Simulation summary

Li2Ga [Cmcm], +1% biaxial strain in the (010) plane / DFT-r2SCAN / density of states within about 0.2 eV of the Fermi energy 0.214 states/eV per atom / strain energy 0.439 meV atom⁻¹ / mean in-plane stress σ_∥ (positive = tensile) 0.756 GPa
Al2NP [P-4m2] / revPBE / calculated electronic band gap 0.00 eV
zinc-blende tantalum(IV) carbide, pressurized to 3 GPa / DFT-PBEsol / density of states within about 0.2 eV of the Fermi energy 0.355 states/eV per atom / average electron speed at the Fermi level 7.032 10⁵ m/s / shear modulus (VRH average) 81.71 GPa / modulus of elasticity (Hill average) 221.1 GPa / relative enthalpy (rocksalt structure taken as zero) 663.7 meV atom⁻¹ [expt.: TaC (Fm-3m) at ambient pressure: shear modulus 221 GPa, Young's modulus 560 GPa]
Pb4GeSeTe4 [R3m], biaxially strained by +0.8% in the (0001) plane / DFT-PBEsol / strain energy 0.748 meV atom⁻¹ / mean in-plane stress σ_∥ (positive = tensile) 0.529 GPa
Zn2MgO3 [C2/m], C2/m-type order, 44% pairs of dissimilar atoms / rigid-ion Morse (force field) / energy per atom referenced to the C2/m-ordered phase with 50% unlike pairs -0.539 meV atom⁻¹
Al2LuLaO6 [P4/mmm] / r2SCAN+rVV10 (remark: doubtful) / harmonic mean of the directional hole effective masses 0.864 m₀
indium monoantimonide (InSb) / PBE+D3(BJ) / K_0 41 GPa [expt.: bulk modulus 47 GPa (zincblende)]
La2OSe2 [Pnma] / DFT-PBEsol / volume 24.5 Å^3/atom
tritungsten carbide (W3C) [Pnma], with the lattice vectors of Cr3C / DFT-r2SCAN / mean nearest-neighbour distance 2.027 Å / avg. NN distance at the W site (2 neighbors) 2.038 Å
Co6TiAgC2 [P4/mmm], with the lattice vectors of MgTiCo6C2 / DFT-PBEsol / magnetic moment per atom 0.14 μ_B/atom
WCo7 [Pmm2] / DFT-PBE / ΔH_f 0.06 eV per atom
GeC7 [P-43m], +1% biaxial strain in the (001) plane / GFN1-xTB (tight binding) / volume 7.2 Å^3/atom
PbSiGe2 [P-4m2] / DFT-PBEsol / c44 37.21 GPa
AlB4N4P [R3m] / PET-OMat-S (machine-learned potential) / ΔH_f -0.70 eV per atom
Cs2Se [P63/mmc] / B3LYP / calculated smallest direct gap 3.527 eV
AlGa4BN6 [P3m1] / PET-MAD-S 1.6 (machine-learned potential) / ΔH_f -0.75 eV per atom
Ni2CoMn [Pmmm], biaxially strained by -0.8% in the (001) plane / DFT-PBE (remark: not the ground state) / magnetic moment per atom 1.53 μ_B/atom
MnGa2As3O12 [C2] / PBE+U / magnetic moment per atom 0.22 μ_B/atom
antifluorite disodium selenide, biaxially strained by -1% in the (110) plane / PBEsol+SOC / average electron effective mass 0.23 m₀
Sc2YLaO6 [P-3m1], biaxially strained by -0.5% in the (0001) plane / MACE-MPA-0 (machine-learned potential) / volume 14.5 Å^3/atom
Zr2SrBaO6 [R3m] / HSEsol / calculated electronic band gap 4.79 eV
gamma-trisilicon tetranitride [Fd-3m], biaxially strained by -1.6% in the (110) plane / PET-OMAD-S (machine-learned potential) / strain energy 10.34 meV atom⁻¹ / mean in-plane stress σ_∥ (positive = tensile) -12.66 GPa
Ni6Pd2GeSi7 [Pm] / MACE-MPA-0 (machine-learned potential) / K_0 154 GPa
A15 PtTi3, +1.5% strain applied along the [111] axis / rev-vdW-DF2 / density of states within about 0.2 eV of the Fermi energy 1.229 states/eV per atom